Calculated properties

Al2 Ni8 Si1 (space group I4/mmm) by r2SCAN meta-GGA -> total magnetic moment per atom 0.00 μ_B/atom
As2 Be1 Cs2 Mg1 (space group Ibam) by r²SCAN+rVV10 -> total magnetic moment per atom 0.00 μ_B/atom
Mg2 O5 Rb6 (space group P4₂/mnm) by HSE06 hybrid DFT -> total magnetic moment per atom 0.00 μ_B/atom
Ag1 C8 O8 Ti12 (space group R3̄m) by r2SCAN meta-GGA -> total magnetic moment per atom 0.00 μ_B/atom
Al4 C4 Th1 (space group P4/n) by r2SCAN meta-GGA -> total magnetic moment per atom 0.00 μ_B/atom
Nb3 O6 Y1 (space group R3̄c) by r2SCAN meta-GGA -> total magnetic moment per atom 0.00 μ_B/atom
Te3 Y1 (space group Cmcm) by r²SCAN+rVV10 -> total magnetic moment per atom 0.00 μ_B/atom
SrCu2HfO4 (space group P2/c) by r2SCAN meta-GGA -> total magnetic moment per atom 0.00 μ_B/atom
N10 Pb2 Zr11 (space group C2/m) by r2SCAN meta-GGA -> total magnetic moment per atom 0.00 μ_B/atom
gamma-Ge3N4 (space group Fd-3m) by r²SCANh -> total magnetic moment per atom 0.00 μ_B/atom
Cu2 Ge1 K3 P3 (space group Cmcm) by r2SCAN meta-GGA -> total magnetic moment per atom 0.00 μ_B/atom
O7 P2 V1 (space group I2₁2₁2₁) by r²SCAN+U -> total magnetic moment per atom 0.00 μ_B/atom
Fe5Al4O2N3 (space group P-4m2) by r2SCAN meta-GGA (remark: the magnetic order is undecided) -> total magnetic moment per atom 1.02 μ_B/atom
Si11 Ta5 (space group C222) by r2SCAN meta-GGA -> total magnetic moment per atom 0.00 μ_B/atom
BeGeSb2 (space group I-42d) by r²SCAN+rVV10 -> total magnetic moment per atom 0.00 μ_B/atom
ordered K₀.₅Na₀.₅GaO₂ (space group P222₁) by HSE06 hybrid DFT -> total magnetic moment per atom 0.00 μ_B/atom
Bi1 Cl6 K3 (space group P2₁/c) by HSEsol -> total magnetic moment per atom 0.00 μ_B/atom
Mo1 N8 Sc4 Zr3 (space group R3̄m) by r2SCAN meta-GGA -> total magnetic moment per atom 0.07 μ_B/atom
T′-La₂PdO₄ (space group I4/mmm) by r2SCAN meta-GGA -> total magnetic moment per atom 0.00 μ_B/atom
Ni1 O6 U2 (space group P321) by r²SCAN+U -> total magnetic moment per atom 0.07 μ_B/atom
B12 Ca1 Hf4 Mo4 Sn3 (space group P3̄m1) by DFT (PBEsol) -> total magnetic moment per atom 0.00 μ_B/atom
Sn5Sb5O17F3 (space group P1) by HSE06+D3 -> total magnetic moment per atom 0.00 μ_B/atom
Rb4Y11ScHf8O36 (space group R-3m) by r²SCAN+rVV10 -> total magnetic moment per atom 0.00 μ_B/atom
GeSi19C20 (space group Pm) by r²SCAN+rVV10 -> total magnetic moment per atom 0.00 μ_B/atom
ordered Cs₀.₇₅K₀.₂₅RaBiTeO₆ (space group P4̄2m) by DFT (PBEsol) -> total magnetic moment per atom 0.00 μ_B/atom
Ba4WN4 (space group C2/c) by r2SCAN meta-GGA -> total magnetic moment per atom 0.00 μ_B/atom
C3 Ga2 Ge4 Ti4 V2 (space group C2/c) by DFT (PBEsol) -> total magnetic moment per atom 0.00 μ_B/atom
Rh1 Se7 Y8 (space group Cmmm) by r2SCAN meta-GGA -> total magnetic moment per atom 0.00 μ_B/atom
Bi2 Pd1 (space group I4/mmm) by r²SCAN+rVV10 -> total magnetic moment per atom 0.00 μ_B/atom
Br2 Cl2 Na2 Pd1 (space group Cmce) by r²SCAN+rVV10 -> total magnetic moment per atom 0.00 μ_B/atom
Ca3 Co1 Na1 O6 (space group R3̄c) by r2SCAN meta-GGA -> total magnetic moment per atom 0.18 μ_B/atom
MnRuIrSn (space group F-43m) by r2SCAN meta-GGA -> total magnetic moment per atom 0.00 μ_B/atom